First-principles data

crystal; symmetry; theory; remark; formation enthalpy [eV per atom]; experimental value
barium fluosilicate; R-3; LDA; doubtful: it includes the strain energy of another functional's geometry; -3.82; BaSiF6 (R-3m): formation enthalpy -2894 kJ/mol, or -3.749 eV/atom (298 K)
AgMg4Rh; P4/mmm; r²SCAN; -; -0.29; -
AlC4Hf2Zr; Pmmm; SevenNet-l3i5 (machine-learned potential); -; -0.53; -
TlHgInCl6; P312; LAK; doubtful: it includes the strain energy of another functional's geometry; -1.23; -
Ag2GaRh; P4/mmm; PBEsol; -; -0.16; -
BaAuZn2; R-3m; r2SCAN+SOC; -; -0.43; -
Pb2Ga2O5; Ima2; MACE-MPA-0+D3(BJ) (machine-learned potential); -; -1.63; -
CuHf2Ni; Amm2; LDA; -; -0.32; -
BeS2Te2Zn3; C2; r²SCAN; -; -0.75; -
BaS6Ta2; P-31m; TPSS; -; -1.20; -
CN4Nb4Ta; P-6m2; r2SCAN-L; -; -1.11; -
MoTi4; I4/m; RPA@r2SCAN; -; 0.00; -
CaSr2Zn; P4mm; PBEsol; -; -0.08; -
AlTe; P63/mmc; HSE06+D3(BJ); doubtful: it includes the strain energy of another functional's geometry; -0.23; -
Li2NNa; I-4m2; MACE-MPA-0 (machine-learned potential); -; -0.16; -
Al2SSe2; I41md; PET-OMat-S (machine-learned potential); -; -0.90; -